Simulation summary

We ran r2SCAN on HSE06 geometries on a Sc$_{Al}$-Ti$_{Al}$ pair in w-AlN (charge -1, spin 1, about Cs symmetry, nucleus: Al with 4 N at 1.85 to 1.92 Å, 3.27 Å from the atom with the most spin, mean of 2 alike) and found that its quadrupole coupling eQVzz/h of ²⁷Al is -4.51 MHz and its net spin on the atom (in its Voronoi cell) is 0.005 electrons.
When a N$_{O}$-Zr$_{Al}$ pair in alpha-Al$_{2}$O$_{3}$ (space group R-3c) (charge -1, spin 1/2, about C1 symmetry, nucleus: Al with 6 O at 1.81 to 1.99 Å, 3.58 Å from the atom with the most spin) is calculated with PBEsol on HSE06 geometries, the quadrupole coupling eQVzz/h of ²⁷Al is -4.25 MHz and the net spin on the atom (in its Voronoi cell) is 0.004 electrons.